Compound & Symmetry & Case & observed & Functional & Total (electronic + ionic) dielectric constant \\
\hline
CaO3Zr & P4mm, tetragonal & in the PbZrO3 lattice & unstrained CaO3Zr (Pnma): static permittivity 28 (ceramic, 293 K, at 5 GHz) & DFT-PBEsol & 83.5 \\
S2Sn & Fd-3m, cubic & [110] axis strained uniaxially by +2% & unstrained S2Sn (P-3m1): static permittivity 6.2 (along c, infrared reflectivity) & DFT-r2SCAN & 12.7 \\